Ag2Bi2ZrO4Se2 (I4/mmm) (+1.5% biaxial strain in the (001) plane, other dimensions held) was studied in DFT (r2SCAN) (remark: doubtful), where its k (589 nm) equals 0.905. PbBi2S4 (Cmcm) was studied in TPSS (remark: doubtful), where its k (589 nm) equals 1.271. Within hybrid DFT (HSE06), InSn2TaO6 (Fm-3m) (remark: doubtful) is found to have a k (589 nm) of 0.000. Ca3In3Sn2VO14 (P321) was studied in optPBE-vdW (remark: doubtful), where its k (589 nm) equals 0.485. Within DFT-PBEsol, InGeP (P63mc) ((11-20)-plane biaxial strain: -4.5%) (remark: doubtful) is found to have a k (589 nm) of 5.013. Within Hartree-Fock, Ag4C4N4Te3S (Pm) ((001)-plane biaxial strain: +1.5%) (remark: doubtful) is found to have a k (589 nm) of 0.000. Within hybrid DFT (HSE06), NiC2O4 (P21/c) is found to have a k (589 nm) of 0.000. Within DFT-PBEsol, Zn5HgTe6 (P1) (remark: doubtful: two programs disagree under PBEsol) is found to have a k (589 nm) of 1.588. Within HSE06+D3(BJ), P4Se2S3 (C2/c) (remark: doubtful) is found to have a k (589 nm) of 0.354. vanadium digermanide (P6222) was studied in DFT-PBEsol (remark: doubtful: two programs disagree under PBEsol), where its k (589 nm) equals 2.653. Ca4Al2Ge2AsP (Pm) (at the lattice parameters of Sr4Al2Ge2AsP) was studied in hybrid DFT (HSE06) (remark: doubtful), where its k (589 nm) equals 1.075. tantalum phosphide (I41md) was studied in DFT (r2SCAN) (remark: doubtful: two programs disagree under PBEsol), where its k (589 nm) equals 2.281. LiZrPtGa (F-43m) was studied in DFT-PBEsol (remark: doubtful: two programs disagree under PBEsol), where its k (589 nm) equals 1.440. Within DFT-PBEsol, chalcopyrite silver gallium selenide (I-42d) ([001], [110] shear strain component = +3.38%) (remark: doubtful: two programs disagree under PBEsol) is found to have a k (589 nm) of 1.057. KBaHgSb (P4/nmm) was studied in hybrid DFT (HSE06) (remark: doubtful), where its k (589 nm) equals 1.976. Within DFT (r2SCAN), Lu3ScSb4 (Pm-3m) (uniaxial strain ε = +1.5% along [111]) (remark: doubtful) is found to have a k (589 nm) of 1.776.